Computed values

guanajuatite (Bi2Se3), ε_biax = -0.75% in the (001) plane by evGW0@r2SCAN => computed band gap 1.5 eV; vs experimental value: unstrained Bi2Se3 (tetradymite, R-3m): band gap 0.27 eV (298 K)